{"compound": "amorphous Ga-Zn-O with Ga:Zn = 1:5", "system": "O atom (bonded to 1 Ga and 3 Zn; 2.80 Å from the defect) at an O vacancy holding one H (charge -1; as H on metal; the missing O was bonded to 1 Ga and 3 Zn; nearest metals Zn at 1.4 Å, Zn at 1.9 Å, Zn at 2.0 Å, Ga at 2.3 Å and Zn at 3.3 Å)", "method": "LAK on r²SCAN geometries", "remark": "such values missed their lab check; a learned potential made the glass; it may ionize in a larger cell; metals trap two of the electrons, and in HSE06 such forms are almost never as stable as charge +1", "¹⁷O quadrupolar coupling constant C_Q [MHz]": 2.26}
{"compound": "gas-phase fragmentation ZnCl(OCH2CF3)⁺ → Zn(OCH2CF3)⁺ + Cl with rearrangement of the fragment ion", "method": "ωB97M-V//ωB97X-D3(BJ)", "remark": "not checked against measurements", "energy of dissociation at 0 K [eV]": 2.51}
{"compound": "clean (100) surface of TiN", "system": "MoO2Cl2 adsorbed on a full inhibitor layer of benzenethiol (bound by PhSH → C6H5S* + ½ H2; 2.8 per nm²), 1.78 nm² of surface per supercell", "method": "transition-state theory on rev-vdW-DF2//r²SCAN+rVV10", "remark": "not checked against measurements; with estimated vibrations", "Arrhenius activation energy for molecular desorption (400 °C) [eV]": 1.00, "log10 of the molecular desorption rate constant in s⁻¹ at 250 °C": 9.4, "log10 of the molecular desorption rate constant in s⁻¹ at 400 °C": 11.6, "log10 of the molecular desorption rate constant in s⁻¹ at 550 °C": 13.0}
{"compound": "amorphous In2O3", "system": "O atom (bonded to 4 In; 2.63 Å from the defect) at an O vacancy (charge +2; the missing O was bonded to 4 In; nearest metals In at 2.0 Å, In at 2.4 Å, In at 2.5 Å, In at 2.7 Å and In at 3.2 Å)", "method": "HSE06 on r²SCAN geometries", "remark": "such values missed their lab check; a learned potential made the glass; includes a lasting rearrangement of the glass", "¹⁷O quadrupolar coupling constant C_Q [MHz]": 2.07}